| formula | case | functional | remark | result |
|---|---|---|---|---|
| decomposition of surface-bound CH₂C(CH)CH₂ to surface-bound CH₂C(C)CH₂ and hydrogen adatom on Ru(0001) | - | RPBE//rev-vdW-DF2 | - | activation barrier from the adsorbed reactant 0.30 eV |
| splitting of surface-bound HCl into chlorine and hydrogen adatoms on the (110) face of molybdenum precovered with 8.0 nitrogen atoms per square nanometer | A = 1.12 nm² | RPBE//rev-vdW-DF2 | an adsorbed state may be short-lived | activation barrier from the adsorbed reactant 0.84 eV |
| CHNH(a) → HCN(a) + H(a) on CoAl(110)-Al/Co | - | r2SCAN+rVV10//rev-vdW-DF2 | the same calculation in rev-vdW-DF2 missed its lab check; the energy of spin polarization is rev-vdW-DF2's; the slab's lower magnetic state isn't used | activation barrier from the adsorbed reactant 1.32 eV |
| CH₃CHCH₂* → CH₃CHCH* + H* on the Si-terminated NiSi₂(111) surface | - | optB88-vdW//rev-vdW-DF2 | the same calculation in rev-vdW-DF2 missed its lab check | activation barrier from the adsorbed reactant 1.42 eV; energy of the transition state relative to the gas-phase reactant 0.32 eV |
| cleavage of bromine from surface-bound SiH₂Br₂, with SiH₂Br and Br both staying adsorbed, on tetragonal WSi₂(112) terminated by silicon | - | optB88-vdW//rev-vdW-DF2 | the same calculation in rev-vdW-DF2 missed its lab check | activation barrier from the adsorbed reactant 0.23 eV; energy of the transition state relative to the gas-phase reactant -0.31 eV |
| the reaction Ti(NH)I* → Ti(HI)N* on N/Ti-terminated TiN(100) | - | rev-vdW-DF2 | this method missed its lab check | activation barrier from the adsorbed reactant 3.02 eV |
| the reaction MoOCl3* → MoCl3* + O* on Mo/N-terminated β-Mo2N(001) | - | r2SCAN+rVV10//rev-vdW-DF2 | the same calculation in rev-vdW-DF2 missed its lab check; it probably has a faster way to split | activation barrier from the adsorbed reactant 1.79 eV; energy of the transition state relative to the gas-phase reactant -4.29 eV |
| SiCl₄* → SiCl₃* + Cl* on the Si-terminated CoSi₂(111) surface | - | r2SCAN+rVV10//rev-vdW-DF2 | the same calculation in rev-vdW-DF2 missed its lab check | activation barrier from the adsorbed reactant 1.06 eV; energy of the transition state relative to the gas-phase reactant 0.64 eV |
| decomposition of surface-bound CHCHCHCHCHC to surface-bound CHCHCCHCHC and hydrogen adatom on Ni(111) | - | r2SCAN+rVV10//rev-vdW-DF2 | the same calculation in rev-vdW-DF2 missed its lab check | activation barrier from the adsorbed reactant 0.71 eV |
| reaction AlH2(acac)* → AlH(acac)* + H* on Al/Ni-terminated NiAl(110) | acac: acetylacetonate | RPBE//rev-vdW-DF2 | - | activation barrier from the adsorbed reactant 0.10 eV; energy of the transition state relative to the gas-phase reactant -0.95 eV |
| reaction Mo(CH3C(CH2)(CH3)N)* → Mo* + CH3C(CH2)(CH3)N* on Mo/Si-terminated tetragonal MoSi2(110) | - | r2SCAN+rVV10//rev-vdW-DF2 | the same calculation in rev-vdW-DF2 missed its lab check; the saddle has no imaginary mode on a rigid slab | activation barrier from the adsorbed reactant 1.08 eV |
| AlHF* → AlH* + F* on the Al-terminated Al₃Ta(110) surface | - | r2SCAN+rVV10//rev-vdW-DF2 | the same calculation in rev-vdW-DF2 missed its lab check; the top lies below the separated reactants or products | activation barrier from the adsorbed reactant 0.68 eV |
| SiHCl(a) → SiH(a) + Cl(a) on NiSi(111)-Ni/Si | - | RPBE//rev-vdW-DF2 | - | activation barrier from the adsorbed reactant 0.48 eV |
| breakup of surface-bound Al(N(CH₃)₂)Br into AlBr and N(CH₃)₂ adsorbates on aluminum-terminated gamma-TiAl(110) | - | r2SCAN+rVV10//rev-vdW-DF2 | the same calculation in rev-vdW-DF2 missed its lab check; the slab's lower magnetic state isn't used | activation barrier from the adsorbed reactant 1.02 eV |
| SiFN(CH₃)₂(a) → SiN(CH₃)₂(a) + F(a) on CoSi(100)-Co/Si | - | RPBE//rev-vdW-DF2 | - | activation barrier from the adsorbed reactant 0.74 eV |
| the reaction Hf(NH)Cl* → Hf(NH)* + Cl* on Hf/N-terminated HfN(100) | - | optB88-vdW//rev-vdW-DF2 | the same calculation in rev-vdW-DF2 missed its lab check; the program warned about an electronic state | activation barrier from the adsorbed reactant 0.96 eV |
| the reaction CHCCHC* → CCHC* + CH* on Rh(111) | - | rev-vdW-DF2 | this method missed its lab check; a much lower path may exist | activation barrier from the adsorbed reactant 1.31 eV |
| elementary step CHNH₂* → NH₂* + CH* on IrAl(110) with mixed Al/Ir termination | - | optB88-vdW//rev-vdW-DF2 | the same calculation in rev-vdW-DF2 missed its lab check | activation barrier from the adsorbed reactant 1.07 eV |
| CH₃CHNHCH₃* dissociation to CH₃CNHCH₃* + H* on Ni-terminated δ-Ni₂Si(100) (cell axes ordered b < a < c) | - | rev-vdW-DF2 | this method missed its lab check | activation barrier from the adsorbed reactant 0.80 eV |
| the reaction Si(CH3)2(N(C(CH3)(NCH3))(CH3))* → Si(CH3)(N(C(CH3)(NCH3))(CH3))* + CH3* on Ir(111) | - | rev-vdW-DF2 | this method missed its lab check; only an estimate, as no saddle converged | activation barrier from the adsorbed reactant 0.44 eV |
| AlH(N(CH₃)₃)* → AlH* + N(CH₃)₃* on Al/Rh-terminated RhAl(110) | - | r2SCAN+rVV10//rev-vdW-DF2 | the same calculation in rev-vdW-DF2 missed its lab check; further bonds break past the saddle | activation barrier from the adsorbed reactant 1.43 eV |
| SiClI₃* → SiClI₂* + I* on the Si-terminated NbSi₂(101̄2) surface | - | RPBE//rev-vdW-DF2 | the surface itself rearranges; the reactant is unbound in this method, so this means little | activation barrier from the adsorbed reactant 0.17 eV |
| Al(N(CH₃)₂)Cl* → Al(N(CH₃)₂)* + Cl* on the Al/Sc-terminated Al₃Sc(111) surface | - | RPBE//rev-vdW-DF2 | - | activation barrier from the adsorbed reactant 0.25 eV |
| reaction Ru(cyclo[CCHCHCHCH])(Cp)* → Ru(Cp)* + cyclo[CCHCHCHCH]* on Al-terminated RuAl(100) | - | RPBE//rev-vdW-DF2 | - | activation barrier from the adsorbed reactant 0.59 eV |